Simulation summary

Compound & Space group & Case & Method & Remark & Result \\
\hline
CoPt$_{2}$Cu$_{2}$ intermetallic & R$\bar{3}$m, No. 166 & - & r²SCAN & - & electronic density of states near the Fermi level (within about 0.2 eV) 0.675 states/eV per atom; spin polarization near E$_{F}$ -48.25 %; isotropic shear modulus μ (Hill approximation) 82.28 GPa; Hill-averaged Young's modulus 217.7 GPa; elastic stiffness constant C$_{11}$ 361.1 GPa; elastic stiffness constant C$_{12}$ 143.3 GPa \\
palladium indium arsenide Pd$_{3}$In$_{2}$As & Cmc2$_{1}$, No. 36 & (100)-oriented surface, 17.4-Å-thick slab & HSE & doubtful: it includes the strain energy of another functional's geometry & surface energy γ 0.90 J/m^2 \\
CrCo3 & P63/mmc & neutral Co-on-Cr antisite, 24-atom cell & r²SCAN & doubtful & electronic density of states near the Fermi level (within about 0.4 eV) 0.781 states/eV per atom; spin polarization near E$_{F}$ -60.23 %; total magnetic moment per cell 13.13 Bohr magnetons; maximum spin magnetic moment on a single atom 3.015 Bohr magnetons \\
strontium palladium rhodium germanide SrPdRhGe$_{2}$ & P4/nmm, No. 129 & neutral Rh vacancy, periodic cell with 30 atoms & rev-vdW-DF2 & - & electronic density of states near the Fermi level (within about 0.4 eV) 0.499 states/eV per atom \\
tungsten carbide W$_{4}$C$_{3}$ & I4/mmm, No. 139 & - & SG4 & - & electronic density of states near the Fermi level (within about 0.4 eV) 0.398 states/eV per atom \\
beryllium copper bromide BeCu$_{2}$Br$_{4}$ & I$\bar{4}$2m, No. 121 & substitutional Se on the Br site, substituted fraction x = 1/20 & GGA-PBEsol & - & ΔE$_{sub}$ 1.26 eV \\
(100)-oriented Sr$_{2}$MnO$_{3}$F surface & P4/nmm, No. 129 & 3.8-Å-thick slab & optB88-vdW & not the ground state & maximum spin magnetic moment on a single atom 3.497 Bohr magnetons \\
platinum silver selenide Pt$_{2}$AgSe$_{3}$ & P$\bar{3}$m1, No. 164 & - & PET-OMat-S+D3(BJ) (machine-learned potential) & - & elastic stiffness constant C$_{44}$ 26.15 GPa; Poisson's ratio ν$_{H}$ in the Hill approximation 0.347; v$_{L}$ (polycrystal) 3.266 km s⁻¹; transverse acoustic velocity v$_{T}$ in polycrystalline form 1.580 km s⁻¹; Debye temperature from elastic constants 195.0 K \\
barium chromium tin fluoride BaCrSn$_{2}$F$_{8}$ & P$\bar{1}$, No. 2 & substitutional Cu on the Sn site, substituted fraction x = 1/6 & r2SCAN+rVV10 & - & calculated widest DOS gap near the Fermi level E$_{F}$ 1.187 eV; calculated energy of the lowest unoccupied state relative to the highest occupied state 1.187 eV \\
hafnium zirconium titanium nitride Hf$_{3}$Zr$_{2}$Ti$_{2}$N$_{7}$ & C2/m, No. 12 & - & MACE-MPA-0 (machine-learned potential) & - & cell volume per atom 11.3 A^3/atom \\
barium strontium germanide BaSrGe$_{2}$ & Pmc2$_{1}$, No. 26 & - & r²SCAN & - & electronic density of states near the Fermi level (within about 0.2 eV) 0.282 states/eV per atom \\
Cu5Sn & F-43m & Zn substituting for Sn, 1 in 4 & PET-OMAD-S (machine-learned potential) & - & ΔE$_{sub}$ 0.26 eV \\
zirconium palladium silicide ZrPd$_{2}$Si$_{2}$ & Cmc2$_{1}$, No. 36 & - & HSE & - & electronic density of states near the Fermi level (within about 0.2 eV) 0.306 states/eV per atom \\
lanthanum cerium indium germanide LaCe$_{3}$In$_{2}$Ge$_{4}$ & Amm2, No. 38 & - & MACE-MPA-0 (machine-learned potential) & - & K$_{0}$ 60 GPa \\
PdNiF6 & R-3 & (11-20) surface, 9.8 Å film & GGA-PBEsol & - & surface energy γ 0.76 J/m^2 \\
niobium titanium selenide Nb$_{2}$TiSe$_{6}$ & - & substitutional P on the Se site (next to 1 Nb and 2 Ti) in a sheet, substituted fraction x = 1/18 & r2SCAN-L & doubtful: it includes the strain energy of another functional's geometry & ΔE$_{sub}$ 1.10 eV \\